Calculations on Zr3Rh2Si3 in Cmcm with r2SCAN meta-GGA yield a mean Bader atomic volume of zirconium of 14.7 Å^3, a mean Bader atomic volume of rhodium of 19.2 Å^3 and a mean Bader atomic volume of silicon of 16.7 Å^3.
With r2SCAN+rVV10, we obtain for HgSnBi2 in R-3m an ε_1 at 633 nm of -34 and an imaginary part of the relative permittivity at 633 nm of 15.
With r2SCAN + SOC, we obtain for iron(III) tantalate in C2/m a magneto-crystalline anisotropy energy density K_MCA of 0.27 MJ/m³ and a magnetocrystalline anisotropy energy of 0.13 meV per magnetic atom.
Calculations on In3ZnSr2 in Cm with r2SCAN meta-GGA yield a resistivity–mean free path product along the worst axis of 35.1 ×10⁻¹⁶ Ω m².
Calculations on MnTlLiCl4 in P21/m with r2SCAN+U+rVV10 yield a volume of 24 Å3/atom.
With HSE06 hybrid DFT, we obtain for AgCd3PS6 in Cc a calculated direct gap E_g^dir of 2.59 eV and a calculated band gap including spin-orbit coupling of 2.58 eV.
With r2SCAN meta-GGA, we obtain for InZnNbMg in Pmmm an ε_1 at 633 nm of 6.5 and an imaginary part of the relative permittivity at 633 nm of 18.
Calculations on C8H4ClNO2 in Pna21 with r2SCAN+rVV10 yield a m_e* along c of 1.0 m_e and an effective electron mass in the b direction of 5.2 m_e.
With r2SCAN meta-GGA, we obtain for AgPbAsS3 in P21/c a magnitude of e²qQ/h at the As site of 139 MHz and a highest NQR transition frequency for As of 69.6 MHz.
Calculations on UNaCs2Cl6 in Fm-3m with r2SCAN+U yield a volume magnetization μ_0M of 0.11 T.
Calculations on NaCsSe3 in Cmc21 with r2SCAN+rVV10 yield a mean Bader atomic volume of cesium of 36.2 Å^3, a mean Bader atomic volume of sodium of 10.7 Å^3 and a mean Bader atomic volume of selenium of 36.2 Å^3.
With r2SCAN meta-GGA, we obtain for CaAlSnH in P3m1 a m_h* (ab plane) of 0.17 m_e and a m_h* along c of 0.87 m_e.
With r2SCAN+rVV10, we obtain for ScP2Se6 in R3 an orbital-resolved DOS at E_F for Sc 3d (eV⁻¹ per Sc atom) of 0.31, an orbital-resolved DOS at E_F for P 3p (eV⁻¹ per P atom) of 0.051 and an orbital-resolved DOS at E_F for Se 4p (eV⁻¹ per Se atom) of 0.86.
Calculations on Pt2Pd2RhFe in Pmc21 with r2SCAN meta-GGA yield a d ln M/d ln V of 0.90 and a bulk modulus (K) of 220 GPa.
Calculations on C6H14Cl4N4 in Pnnm with r2SCAN+rVV10 shifted to the HSE06 gap yield a refractive index for 589 nm light polarised parallel to the a-axis of 1.81, a n (E ∥ b, λ = 589 nm) of 1.71 and a c-axis refractive index at 589 nm of 1.87.
Calculations on Cu4MgSi2 in R-3m with r2SCAN meta-GGA yield an ε_1 at 633 nm of -0.80 and an imaginary part of the relative permittivity at 633 nm of 16.
With r2SCAN+rVV10 shifted to the HSE06 gap, we obtain for HgGeAsBr in P3m1 a long-wavelength index of refraction of 2.96, an ε_inf of 8.73, a n(589 nm) of 3.57, a static electronic birefringence of 0.075, a refractive-index anisotropy at 589 nm of 0.244 and a direct optical absorption onset E_onset at 1 μm⁻¹ of 2.07 eV.
Calculations on InIr8Y3 in R3m with r2SCAN meta-GGA yield a L* value of 86, a redness (a*) of 0.00, a yellowness (b*) of 6 and a C* of 6.
With r2SCAN+rVV10, we obtain for ZrCuCsSe3 in Cmcm a formation energy per atom of -1.3 eV/atom.
Calculations on ZnSc2La in P4/mmm with r2SCAN meta-GGA yield a ħω_p of 3.76 eV, a root-mean-square Fermi velocity of 4.43 ×10⁵ m/s, a ρ_0 × λ of 16.3 ×10⁻¹⁶ Ω m², a lowest Drude plasma frequency of 0.74 eV, an ω_p,max of 4.58 eV and a ρλ product along the best axis of 11.1 ×10⁻¹⁶ Ω m².
With r2SCAN meta-GGA, we obtain for HfY3P4 in Cmmm an ε″ (interband, 0.5 eV) of 2.1, an ε″ (interband, 0.75 eV) of 1.2, an ε″ (interband, 1 eV) of 0.81, an ε″ (interband, 1.25 eV) of 3.9, an ε″ (interband, 1.5 eV) of 6.0 and an ε″ (interband, 2 eV) of 7.4.
Calculations on Cr4OF11 in P1 with r2SCAN+U shifted to the HSE06 gap yield a calculated absorption onset energy minus bandgap of 0.46 eV, a direct optical absorption onset E_onset at 10 μm⁻¹ of 3.20 eV, a linear absorption coefficient (direct transitions, 589 nm) of 0.00 per μm and an ideal solar cell efficiency η (thickness L = 0.5 μm, direct absorption) of 4.6 %.
With r2SCAN meta-GGA, we obtain for Zr5CN4 in R-3m an absorption cross section per particle volume (C_abs/V) for a small sphere immersed in water, 400 to 700 nm of 50 μm²/μm³ and an absorption cross section per particle volume (C_abs/V) for a small sphere immersed in water, 700 to 1350 nm of 1.1 μm²/μm³.
With r2SCAN shifted to the HSE06 gap, we obtain for ScDyTl2S4 in P2/m an index of refraction at 3° to the a-axis for a wavelength of 589 nm of 2.81, a n (E ∥ b, λ = 589 nm) of 2.82 and a n(589 nm) nearly ⊥ ab of 2.95.
Calculations on SnAu2Sb in P4/mmm with r2SCAN meta-GGA yield a G-modulus of 19.1 GPa, a Young's modulus of 53.3 GPa, a negative ratio of transverse to axial strain of 0.40, a calculated density of 11.4 g/cc, a bulk modulus (K) of 86.4 GPa and an A^U of 11.
Calculations on K4H2S in I41/amd with r2SCAN+rVV10 yield a calculated direct gap E_g^dir of 3.64 eV.
Calculations on Y3Zr3NbN8 in R-3m with r2SCAN meta-GGA yield a resistivity–mean free path product along the worst axis of 20.6 ×10⁻¹⁶ Ω m².
With r2SCAN meta-GGA, we obtain for PdRh2Cr in P4/mmm a largest on-site spin moment (sphere-integrated) of 2.53 μB.
With r2SCAN+rVV10, we obtain for RbGeP in Cm a calculated band gap of 2.2 eV.
Calculations on CrMn4Co10Ge5 in R-3m with r2SCAN meta-GGA yield a total magnetic moment per atom of 1.2 Bohr magnetons per atom.
With r2SCAN meta-GGA, we obtain for Ti4Ge2CO in P-3m1 a mean Bader atomic volume of titanium of 9.8 Å^3, a mean Bader atomic volume of germanium of 20.7 Å^3, a mean Bader atomic volume of carbon of 12.5 Å^3 and a mean Bader atomic volume of oxygen of 10.7 Å^3.
Calculations on Ti3CSe3 in P21/m with r2SCAN meta-GGA yield a L* value of 68, a redness (a*) of 0.00, a yellowness (b*) of 0.00 and a C* of 1.